First-principles data

According to PBEsol, Ge$_{In}$ in F$_{6}$InLiTl$_{2}$ [Fm$\bar{3}$m, #225] (on 1 of 4 sublattice sites) has a calculated largest spacing between adjacent energy levels near the Fermi level of 3.776 eV and a calculated HOMO-LUMO gap of 0.000 eV.

According to r2SCAN+rVV10, HfZrTi3N5 [Imm2] has a DOS within ~0.4 eV of E$_{F}$ of 0.400 states/eV per atom.

At the PBEsol level, Cd$_{In}$ in AlAs$_{3}$GaIn [Pmm2, #25] (on 1 of 4 sublattice sites) shows a unit cell dimension a of 4.037 Å, a lattice constant b of 12.35 Å, a unit cell dimension c of 5.871 Å, an average nearest-neighbor distance at the 4-coordinate dopant site of 2.602 Å and an atomic volume change ΔΩ/Ω$_{0}$ of -0.347 %.

At the PBE level, Mo$_{4}$W [C2/m, #12] shows a DOS within ~0.4 eV of E$_{F}$ of 0.626 states/eV per atom.

According to PBE0@PBE, the (100) face of CdO$_{3}$Sn$_{2}$ [C2/m, #12] (d$_{slab}$ = 4.6 Å) has an ionization potential (IP) of 5.36 eV.

At the HSE06 level, an ultrathin sheet of Te$_{4}$TiV [P2/m, #10] (2-layer) shows a largest atomic spin magnetic moment of 1.766 Bohr magnetons.

According to PET-OMat-S+D3(BJ) (machine-learned potential), Cd$_{2}$Hg$_{2}$SeTe$_{3}$ [Cm, #8] has an E$_{form}$ of -0.24 eV per atom.

According to PBE+D3(BJ), GaGeTe [R-3m] has a unit cell dimension a of 4.070 Å and a unit cell dimension c of 34.60 Å. In the lab, GaGeTe (R-3m) shows a = 4.05, c = 34.65 Å (rhombohedral).

At the PBE+D3(BJ) level, an ultrathin sheet of MoPdS$_{6}$Ti [Cm, #8] (2-layer) shows a DOS within ~0.2 eV of E$_{F}$ of 0.225 states/eV per atom.

At the PBEsol+D3 level, the (100) face of AsIn$_{3}$Sb$_{2}$ [Imm2, #44] (d$_{slab}$ = 9.2 Å) shows an ionization potential (IP) of 4.61 eV.

At the PBE+D3(BJ) level, AgAlSSe [Cc] shows a volume per atom of 22.4 Å3/atom.

At the CHGNet 0.3.0 (machine-learned potential) level, the (0001) face of hcp iridium (d$_{slab}$ = 11.1 Å) shows an E$_{surf}$ of 1.70 J/m2.

At the PBEsol level, the (11$\bar{2}$0) face of MgO$_{2}$Zn [P3m1, #156] (d$_{slab}$ = 4.9 Å) shows an ionization potential (IP) of 5.77 eV.

According to PBE, the (001) face of B1 gallium nitride (d$_{slab}$ = 12.8 Å) has an average nearest-neighbor distance of 2.118 Å, a distance between the top and bottom atomic planes of the slab of 10.69 Å and a shortest interatomic distance of 2.089 Å.

At the r2SCAN level, B20 AlPt [P2$_{1}$3, #198] shows a DOS within ~0.2 eV of E$_{F}$ of 0.159 states/eV per atom.

According to r2SCAN, CoFe$_{6}$Pt [R$\bar{3}$m, #166] has a DOS within ~0.4 eV of E$_{F}$ of 0.412 states/eV per atom, a spin polarization near the Fermi level of -35.99 % and a largest atomic spin magnetic moment of 3.006 Bohr magnetons.

At the PBE level, Vac$_{Se}^{×}$ (next to 1 Al and 3 Ni) in AlLiNi$_{4}$Se$_{8}$ [I$\bar{4}$m2, #119] (28-atom simulation cell, with respect to the elemental phases) (remark: doubtful: it includes the strain energy of another functional's geometry) shows a defect formation energy of 1.15 eV.

At the PBEsol level, the (10$\bar{1}$0) face of MnPdTe$_{2}$ [P$\bar{3}$m1, #164] (d$_{slab}$ = 3.6 Å) shows a calculated bandgap energy of 0.00 eV.

At the PBE+D3(BJ) level, an ultrathin sheet of ZrTe$_{2}$ (zirconium ditelluride) [P$\bar{3}$m1, #164] (thickness 1 layer) shows a cleavage energy E$_{cl}$ of 0.57 J/m2.

According to PW91, GeO$_{4}$Ti [Pmmm, #47] (remark: doubtful: it includes the strain energy of another functional's geometry) has an E$_{form}$ of -2.33 eV per atom.

At the PBE+D3(BJ) level, an ultrathin sheet of MoS$_{5}$SeW$_{2}$ [Cm, #8] (2-layer) (remark: doubtful) shows an electron effective mass m* of 0.76 m0.

At the PBEsol level, the (001) face of W (tungsten) [Pm$\bar{3}$n, #223] (d$_{slab}$ = 5.7 Å) shows an average nearest-neighbor distance of 2.521 Å, a distance between the top and bottom atomic planes of the slab of 4.821 Å and a shortest interatomic distance of 2.411 Å.

At the HSE06 level, the (110) face of cubic aluminum phosphide (d$_{slab}$ = 3.8 Å) shows a conduction band minimum below the vacuum level of 3.51 eV.

According to PET-OMAD-S (machine-learned potential), Ag$_{4}$K$_{2}$S$_{3}$ [C2/m, #12] has an E$_{form}$ of -0.50 eV per atom.